Simulation summary

gas-phase reaction VCl4 + H2O → VCl3(OH) + HCl by ωB97M(2)//PBE0-D3(BJ) (remark: not checked against measurements) -> reaction enthalpy at 298 K 10.8 kJ/mol
gas-phase reaction InI3 + NH3 → InI2(NH2) + HI by ωB97M(2)//PBE0-D3(BJ) (remark: not checked against measurements) -> reaction enthalpy at 298 K 125.1 kJ/mol
gas-phase reaction AlH2(OH) → AlH + H2O by r²SCAN-D4//PBE0-D3(BJ) (remark: not checked against measurements) -> reaction enthalpy at 298 K 274.9 kJ/mol
gas-phase reaction Ba(hfac)2 + H2O → Ba(OH)(hfac) + Hhfac, hfac: hexafluoroacetylacetonato by ωB97M-V//PBE0-D3(BJ) (remark: not checked against measurements) -> reaction enthalpy at 298 K 134.8 kJ/mol, free energy change ΔG for the reaction at 298 K, 1 bar 120 kJ/mol, free energy change ΔG for the reaction at 500 K, 1 bar 108 kJ/mol, free energy change ΔG for the reaction at 700 K, 1 bar 95 kJ/mol